Within r²SCAN+rVV10 with HSE06 band edges, a S interstitial in 3R-WS₂ (in the growth that favours it most) is found to have a charge-state +1 formation energy (EF at the VB maximum) of 3.72 eV, a charge-state 0 formation energy (EF at the VB maximum) of 3.43 eV and a charge-state -2 formation energy (EF at the VB maximum) of 7.37 eV.
Substitutional F on the O site in BaZn₃V₂O₈(OH)₂ [R3̄m] (site 18h at 0.16 0.84 0.56) was studied in r²SCAN with HSE06 band edges (remark: further charges may be stable; By its imaginary polar vibration the perfect crystal would distort at 0 K, and these numbers are for the undistorted form), where its E(0/+1) - E_VBM equals 3.34 eV and its E_CBM - E(0/+1) equals 1.32 eV.
Within DFT-r2SCAN, a randomly substituted solid solution of Sc₀.₆₂₅Bi₀.₃₇₅VO₄ [I4₁/amd] is found to have a mean nearest-neighbour Sc–O distance of 2.28 Å and a mean nearest-neighbour Bi–O distance of 2.41 Å.
Within r²SCAN+rVV10 with HSE06 band edges, a Cd antisite on the Ho site in CsHoCdTe₃ [Cmcm] (in the growth that favours it most) (remark: further charges may be stable) is found to have a charge-state +1 formation energy (EF at the VB maximum) of 1.05 eV, a charge-state 0 formation energy (EF at the VB maximum) of 0.82 eV and a charge-state -1 formation energy (EF at the VB maximum) of 1.24 eV.